## Ti2ScN (space group No. 65)
r2SCAN+rVV10 results
E_f: -1.06 eV per atom

## CuInTe2 (space group I-42d)
HSEsol results
E_f: -0.40 eV per atom
experiment: formation enthalpy = -107.1 kJ/mol